Calculated properties

When an O atom (bonded to 1 In, 1 Ga and 2 Zn at 1.87 to 2.30 Å) in amorphous InGaZnO$_{4}$ with a low mass density of 5.53 g cm⁻³ (defect-free, quenched sample 4) is calculated with LAK on r²SCAN geometries (remark: such values missed their lab check; a learned potential made the glass), the quadrupole coupling C_Q of ¹⁷O is -1.73 MHz.